DFT results

According to r2SCAN, Au4Ag in I4/m has a volume of 17.5 Å³/atom. According to r2SCAN, Au3Pd12V in P4/mmm has a density of states at the Fermi level of 1.16 per eV per atom. According to r2SCAN+rVV10, H2SeO4 in P2_12_12_1 has a modulus of rigidity (G) of 15.4 GPa, an elastic modulus (E) of 36.9 GPa, a ν of 0.20, a density of 3.18 g/cm3, a modulus of hydrostatic compression of 19.7 GPa and a Ranganathan–Ostoja-Starzewski anisotropy index of 0.41. As measured, it has a density of 3 g/cm³. At the r2SCAN level, TlKS4 in P1 shows a r2SCAN-calculated gap in the absence of spin-orbit effects of 0.73 eV. At the r2SCAN level, GaAg2Ba in R-3m shows a position of the reflectivity dip of 420 nm and a dip reflectance of 25 %. According to r2SCAN, MnW2B2 in P4/mbm has a real part of the relative permittivity at 633 nm of 0.01 and an imaginary part of the relative permittivity at 633 nm of 24. At the r2SCAN level, CdLa2Si2 in P4/mbm shows an average Bader volume per La atom of 23.8 Å3, an average Bader volume per Cd atom of 27.6 Å3 and an average Bader volume per Si atom of 25.8 Å3. At the r2SCAN+U+rVV10 level, Cs2TiI4 in Fmmm shows an electron effective mass along the a axis of 5.1 m_0, an electron effective mass along the b axis of 5.3 m_0 and an electron m* (∥ c) of 6.5 m_0. At the HSE06 level, ErHo2Li3Se6 in C2/m (remark: 4f levels left out) shows a computed Eg^dir of 3.00 eV. At the r2SCAN level, Ba2AgAl4Si3 in P-4m2 shows a volume of 22.1 Å³/atom. At the r2SCAN+rVV10 level, C12H9FOS2 in P21 shows an energy spacing of the two uppermost valence bands of 0.00 eV. According to r2SCAN, Ni5FeAs in P4/mmm has a magnetization M of 0.00 μ_B/atom. According to r2SCAN+rVV10, C12H8BrCuN2 in P-1 has a bulk modulus divided by modulus of rigidity of 1.98, a longitudinal acoustic velocity of 2.91 km/s, a S-wave velocity VS of 1.60 km/s, an average speed of sound of 1.78 km/s, a TD of 235 K and a κ_min of 0.67 W/mK. At the r2SCAN+rVV10 level, C13H17FO2 in C2 shows an effective mass of holes in the b direction of 25 m_0. At the r2SCAN+U level, Ag3MnP2O8 in P-1 shows an average Ag Bader charge of 0.67 e, an average Mn Bader charge of 1.96 e, an average P Bader charge of 3.87 e and an average O Bader charge of -1.46 e. According to HSE06, ErYO2Se in P3m1 (remark: 4f levels left out) has a computed Eg^dir of 3.32 eV. According to HSE06, C6H6O3 in P-1 has a computed electronic band gap of 3.83 eV. At the r2SCAN level, Al4Cu2Pd in I4/mmm shows a CIE 1976 lightness of 83, an a* (CIELAB colour) of -2, a color parameter b* of -1 and a C* value in CIELAB color space of 3. According to r2SCAN, Be22W in Fd-3m has a 450 nm reflectance of 49 %, a 550 nm reflectance of 59 %, a 633 nm reflectance of 59 % and a 650 nm reflectance of 57 %. At the r2SCAN level, VSbO4 (vanadium antimonate) in I4_1md shows an average V Bader charge of 1.99 e, an average Sb Bader charge of 3.07 e and an average O Bader charge of -1.26 e. According to r2SCAN, PtNi3U2Si4 in P-4m2 has a computed Eg (with SOC) of 0.00 eV. At the r2SCAN level, Ru5CoMn6 in Immm shows a worst-axis resistivity scaling figure of merit ρ0 × λ of 13.2 ×10⁻¹⁶ Ω m² and a transport spin polarization of 25 %. At the r2SCAN level, CrNb3B7 in Cmcm shows a d(log moment)/d(log volume) of 2.92 and a modulus of hydrostatic compression of 283 GPa. According to r2SCAN shifted to the HSE06 gap, orthorhombic TiTb2O5 has a refractive index n along [100] at λ = 589 nm of 2.02, an index of refraction for b-polarized light (589 nm) of 2.00 and an index of refraction for c-polarized light (589 nm) of 2.02.